First-principles data

- CO⁺ + HfF₄ + 2e⁻ fragmentation channel of gas-phase HfF₄(CO) under electron impact: ωB97M-V//ωB97X-D3(BJ) (remark: not checked against measurements) 0 K thermochemical threshold energy 14.51 eV
- rutile TiO₂ supercell (8 formula units) with 1 Mg and 1 W substituting for Ti atoms, most stable of the configurations tested, unstressed P1 structure, axes as in ideal rutile with a ≤ b: PBEsol on r²SCAN+rVV10 geometries (remark: not checked against measurements) mean Born dynamical charge of titanium in the a direction 5.90 e, ⟨Z*bb⟩ of Ti 5.88 e, ⟨Z*cc⟩ of Ti 6.78 e, mean Born dynamical charge of tungsten in the a direction 8.38 e, ⟨Z*bb⟩ of W 8.58 e, ⟨Z*cc⟩ of W 7.54 e
- oxygen vacancy, low-density amorphous InGaZnO₄, 5.53 g/cc, 168-atom supercell, sample 6, EF at the CBM, referenced to ½O₂: DD-PBE0 (remark: a learned potential made the glass; not checked against measurements; corrected for the glass's own relaxation) lowest defect formation energy over all sites, charge state +2 3.41 eV
- vitreous Al₂SiO₅, reaction Al-O + HF → Al-F + H-O of one molecule with one Al-O bond, one typical bond, r = 1.8 Å, θ(Al–O–Al) = 123°/127° to it, nearest neighbors of attacked Al: 4 O, of leaving O: 3 Al: rev-vdW-DF2 on r²SCAN+rVV10 geometries (remark: the same calculation in r2SCAN+rVV10 missed its lab check on reaction energies; a learned potential made the glass; other bonds change too; the search is unsure in glasses with a metal; the molecule falls apart with no barrier; the attacked bond doesn't fully break) ΔrE relative to the infinitely separated molecule and glass, negative if exoergic 0.16 eV
- second transition state in the aqueous cleavage of the Si-O bond of Si(OH)-O at a corner of the prism Si6O9, on the edge between its two triangles, whose other corners bear H (a cluster model of SiO2) by acid hydrolysis with H3O⁺, 3 further explicit waters, etchant at 1 mol/L, associative path; at this point: H transfer: B3LYP-D4/C-PCM Si–O(leaving group) distance 1.851 Å, magnitude of the unstable-mode frequency 466 cm⁻¹
- fluorinated bixbyite In₂O₃(111), F areal density 3.4 × 10¹⁴ cm⁻², reaction In* + 3 F* + 2 HI(g) → In vacancy + InFI2(g) + 2 HF(g) at a top In atom (originally bonded to 3 O and 3 F), in-plane supercell area: 1.78 nm2: HSE06-D3(BJ)//r²SCAN+rVV10 (remark: r2SCAN+rVV10 missed its lab check on which materials etch) overall reaction energy, normalised to the number of atoms removed 3.94 eV
- GeI4 adsorbed on α-cristobalite SiO2(101) with 4.9 single silanols per nm², coverage 0.61 per nm², intact: ωB97M-V//r²SCAN+rVV10 (remark: the same calculation in r2SCAN+rVV10 missed its lab check) E_slab+ads − E_slab − E_ads,free -0.72 eV
- an isolated pair of neutral Kr and Rh atoms, lowest electronic state found, the interaction energy over the bare nuclei's repulsion: scalar-relativistic r²SCAN (remark: not checked against measurements) interatomic screening function at 2.2 Å separation 5.48e-05, interatomic screening function at 2.4 Å separation 2.58e-05, interatomic screening function at 2.6 Å separation 1.87e-05, interatomic screening function at 2.8 Å separation 4.09e-06, interatomic screening function at 3 Å separation -2.16e-06
- vitreous HfO₂, reaction Hf-O + H2 → Hf-H + H-O of one molecule with one Hf-O bond, at one 1.91 Å bond picked for a low product, with the attacked Hf bonded to 6 O, and the leaving O to 2 Hf at an angle of 140° to the bond, at the transition state: r²SCAN+rVV10 (remark: a learned potential made the glass; other bonds change too; the attacked bond doesn't fully break) Bader charge on the attacked Hf atom 2.64 e, Bader charge q(O) of the leaving atom -1.20 e, atoms-in-molecules (AIM) net charge of the molecule's attacking hydrogen -0.46 e, net atomic charge of the transferred H from Bader analysis 0.40 e
- bare Ru(0001), ethanol adsorbed, 1.01 nm² cell: transition-state theory on r²SCAN+rVV10 Arrhenius activation energy of molecular desorption at 250 °C 0.93 eV, log₁₀ of the Arrhenius prefactor for desorption of the intact molecule, in s⁻¹, at 250 °C 16.4, log10 of the rate constant for non-dissociative desorption in s⁻¹ at 150 °C 5.4, log10 of the rate constant for non-dissociative desorption in s⁻¹ at 250 °C 7.5, log10 of the rate constant for non-dissociative desorption in s⁻¹ at 350 °C 8.9, log10 of the rate constant for non-dissociative desorption in s⁻¹ at 450 °C 9.9
- second transition state in the aqueous cleavage of the Ge-O bond of Ge(OH)3-OSiH3 (a cluster model of SiGe's oxide) by HCl, 3 further explicit waters, etchant at 1 mol/L, its parts already together, associative path; at this point: 2 H transfers: ωB97M-V/SMD//B3LYP-D4 Ge-O Wiberg bond order (bond to the leaving group) 0.44, IAO charge on the central Ge atom 1.60 e, IAO partial charge of the leaving oxygen atom -0.89 e
- B1 yttrium monoselenide, at the r2SCAN equilibrium geometry: r²SCAN+SOC + Boltzmann transport with a constant relaxation time (remark: the same calculation in r2SCAN missed its lab check on Hall coefficients for a constant mean free path; the lattice has imaginary phonons at 295 K in one or more functionals) weak-field ordinary Hall coefficient at 295 K -2.39 ×10⁻¹⁰ m³/C
- gas-phase reaction SiCl3OCH(CH2N(CH3)2)(CH3) → SiCl3OC(CH2)(CH3) + HN(CH3)2: CCSD(T)//PBE0-D3(BJ) (remark: not checked against measurements) ΔH_298K of reaction 80.5 kJ mol⁻¹
- AlHI(ads) → AlH(ads) + I(ads) on the Cu(111) surface: harmonic transition-state theory on RPBE//rev-vdW-DF2 log10 kb (s⁻¹ per site, unit coverages) at 300 °C 11.8
- Σ37 (743)[-111] symmetric tilt grain boundary in bcc W: r2SCAN meta-GGA (remark: not checked against measurements; may depend on the cell's size) Griffith work of fracture to the crystal's plain, relaxed surfaces 5.55 J/m²
- shorted metal-ferroelectric-metal structure of Pca2_1 Hf₀.₅Zr₀.₅O₂(111) with Ru(0001) as top and bottom electrodes, 6 cation planes thick, ordered alloy, at +1% biaxial strain, hcp Ru strained to fit the film, abrupt single-domain model, polarization counted from cubic fluorite, at the interface that the polarization points away from: r²SCAN+rVV10 (remark: not checked against measurements) interfacial Hf–Ru contact density (Hf in the film, Ru in the electrode) 15.2 per nm², length of the shortest contact between hafnium in the film and ruthenium in the electrode 2.98 Å, mean contact distance d(Hf_film–Ru_electrode) 3.41 Å
- C on S's site in free-standing monolayer MoS2 (2H) under 2% biaxial tension: dielectric-dependent range-separated hybrid r²SCAN (remark: such values missed their lab check) acceptor ionization energy (-1/0) 1.62 eV, Ec − ε(-1/0) 0.62 eV, (0/-1) transition level referenced to vacuum -4.88 eV
- monoclinic zirconia (P2₁/c), pair made of a magnesium atom occupying a zirconium lattice site and the hydrogen interstitial, minimum-energy configuration at every charge state: HSE06 hybrid DFT (remark: the pair may not be bound; not checked against measurements) trace of the relaxation volume tensor for q = -3, EF at the VBM 4.6 Å^3, relaxation volume for q = -3, EF at the CBM 6.3 Å^3, dΔE_f/dε for (001) in-plane biaxial strain (positive in tension), q = -3, εF = 0 at the VBM -184 meV/%, formation energy change per unit tensile strain under [100] uniaxial stress, q = -3, EF at the valence band maximum -160 meV/%
- vitreous ZrSiO₄, reaction Si-O + H2O → Si-OH + H-O of one molecule with one Si-O bond, attack at Si with 4 O nearest neighbors, breaking a typical 1.64 Å bond to O, which has 1 Si and 2 Zr neighbors and bond angles of 113° and 132° with that bond: PBE0-D3(BJ) on r²SCAN+rVV10 geometries (remark: barely checked against measurements; a learned potential made the glass; other bonds change too; probably about 0.2 eV too low, to judge by coupled cluster on molecules; the search is unsure in glasses with a metal; the highest of 3 saddles; the H passes by way of another atom; includes the molecule's move from another atom, where it may react more easily; a higher saddle may lie on the way) ΔE‡ relative to the molecule's lowest minimum beside the bond 2.08 eV
- gas-phase reaction between HfCl₄ and SiF₂ yielding the insertion product Hf(SiClF₂)Cl₃: PBE0-D3(BJ)//ωB97X-D3(BJ) (remark: the same calculation in ωB97M-V missed its lab check on transition metals' reaction enthalpies; the bond is only partly broken in the product) 298 K reaction enthalpy -37.8 kJ mol⁻¹
- amorphous ZrO2 on amorphous Al2O3, O atom (bonded to 3 Zr at 2.09 to 2.20 Å; 3.2 Å from the defect's centre; 2.5 Å into the amorphous ZrO2 from the interface) at an O vacancy (charge +2; 0.3 Å into the amorphous Al2O3 from the interface) in a stack: HSE06 hybrid DFT (remark: one small model of the interface; includes a wider rearrangement of the stack; atoms move off their sites; the defect has rebonded away from its first site) ground-state intrinsic atomic orbital charge q_IAO of O -0.82 e
- brookite TiO2 with 2 Al for Ti and 1 O vacancy in 8 formula units, one quasi-random cell, stress-free, space group P1: r²SCAN+rVV10 (remark: not checked against measurements; the brookite cell's phonons weren't tested) average bond length dav of Al 1.866 Å, ECN of Al 5.4, average bond length dav of Ti 1.917 Å, ECN of Ti 5.2
- Al/Rh-terminated RhAl(110) with adsorbed AlH₂Cl: detailed balance with unit sticking on RPBE//rev-vdW-DF2 (remark: the same calculation in rev-vdW-DF2 missed its lab check on binding energies) desorption rate constant at 200 °C, log10(k/s⁻¹) -11.0, desorption rate constant at 300 °C, log10(k/s⁻¹) -6.4, desorption rate constant at 400 °C, log10(k/s⁻¹) -3.1
- OH- and NH-terminated β-Si₃N₄(0001) (6.0 OH/nm², 6.0 NH/nm²), tetrakis(ethylmethylamido)hafnium adsorbed, 1.50 nm² periodic slab model: r²SCAN+rVV10 (remark: the slab has a lower form) shortest nitrogen–hydrogen distance, from the molecule to the surface 1.57 Å, percentage elongation of the most stretched Hf-N bond of the adsorbate 4 %, Q_Bader(adsorbate) 0.13 e